Computed values

Al$_4$Ru$_2$Co$_4$WTi (space group Pmm2, #25) | BEEF-vdW (remark: doubtful: it includes the strain energy of another functional's geometry) | formation energy -0.49 eV per atom
strontium manganese nickel germanide SrMnNiGe$_2$ (space group I$\bar{4}$m2, #119), neutral Sr self-interstitial (Sr$_\text{i}$), simulation box of 25 atoms | r2SCAN | largest shift of a host atom 1.335 Å
titanium tin sulfide TiSnS$_4$ (space group P2$_1$/c, #14), (001)-oriented surface, film thickness 12.2 Å | PBEsol | surface energy -0.15 J/m²
CdI2-type HfTe$_2$, Ag on the Hf site (AgHf), substitution level 1/9 | r2SCAN+D3(BJ) | lattice constant a 3.974 Å | lattice constant c 6.626 Å | mean distance from the doped site to its 6 nearest neighbours 2.938 Å | change in volume per atom -2.007 %
hafnium titanium vanadium silicide HfTi$_2$VSi$_8$ (space group P1, #1), neutral Ti vacancy (Vac$_\text{Ti}$) (site 2 of 2), 36-atom supercell, elemental reference states | r2SCAN+SOC (remark: doubtful: it includes the strain energy of another functional's geometry) | formation energy 2.41 eV
Ca4HfNb3N8 (space group R-3m), O substituting for N (next to 3 Ca and 3 Nb), 6.25% O | r2SCAN+SOC | density of states within about 0.4 eV of the Fermi level 0.310 states/eV per atom
ScSeCl (space group Pmmn, #59), isolated sheet, 1L | r2SCAN | electron affinity 4.51 eV
Zr3TaN4 (space group R-3m) | PBEsol | density of states within about 0.4 eV of the Fermi level 0.343 states/eV per atom
PtSe$_2$Br$_2$ (space group C2/m, #12), isolated sheet, 1L | rVV10 | cleavage energy 0.37 J/m²
Cs3RbBr4 (space group Cmmm), Te substituting for Br (next to 5 Cs and 1 Rb), 1 in 16 | PBEsol (remark: doubtful: two programs disagree under PBEsol) | largest spin moment on one atom 0.754 μB
SnCuCr4Se8 (space group I-4m2), Cl substituting for Se (next to 3 Cr and 1 Cu), 1 in 16 | r2SCAN | density of states within about 0.4 eV of the Fermi level 0.240 states/eV per atom | spin polarisation near the Fermi level 49.33 % | net spin moment of the cell 24.82 μB | largest spin moment on one atom 3.243 μB
In4Al2P3Sb3 (space group R3) | PET-OMAD-S (machine-learned potential) | elastic Debye temperature 233.0 K
VRh$_2$Ga intermetallic (space group I4/mmm, #139) | r2SCAN+D3(BJ)-ATM | formation energy -0.62 eV per atom
Ag3TaSSe3 (space group R3m) | DD-r2SCANH | computed band gap 3.04 eV
Ni5Cu3In4 (space group P2/m) | r2SCAN-L | density of states within about 0.4 eV of the Fermi level 0.515 states/eV per atom
ordered Sn$_{0.1}$Ge$_{0.8}$Si$_{0.1}$ (space group R3m, #160), C on the Ge site (CGe) (site 4 of 8), substitution level 1/24 | GFN1-xTB (tight binding) | density of states within about 0.4 eV of the Fermi level 0.145 states/eV per atom
Zr$_5$P$_2$S$_4$ (space group R$\bar{3}$m, #166), neutral Zr vacancy (VZr) (site 2 of 3), simulation box of 33 atoms | HSE06+D3(BJ) | density of states within about 0.4 eV of the Fermi level 0.309 states/eV per atom
BaCuO2 (space group P3121), neutral O interstitial, 36-atom cell | PBEsol | density of states within about 0.4 eV of the Fermi level 0.505 states/eV per atom
NaSnBr3, S substituting for Br (next to 3 Na and 3 Sn) in a sheet, 1 in 12 | r2SCAN (remark: doubtful) | work function 6.05 eV
MgCaLiSiN$_3$ (space group C2/m, #12) | PET-MAD-S 1.6 (machine-learned potential) | formation energy -1.23 eV per atom
Pd$_2$AsTe (space group P2$_1$/c, #14), Sb on the As site (SbAs), substitution level 1/8 | r2SCAN | substitution energy -0.16 eV
RaSnF6 (space group R-3) | HISS | computed widest gap near the Fermi level 8.845 eV | computed gap between filled and empty levels 8.845 eV
HfCr3 (space group C2/m), Ti substituting for Hf (16-fold site), 1 in 9 | vdW-DF-C09 (remark: doubtful: it includes the strain energy of another functional's geometry) | substitution energy 0.03 eV
ordered LiCl$_{0.5}$Br$_{0.5}$ (space group P$\bar{4}$m2, #115), neutral Cl vacancy (VCl), 32-atom supercell, elemental reference states | PBEsol | formation energy 4.62 eV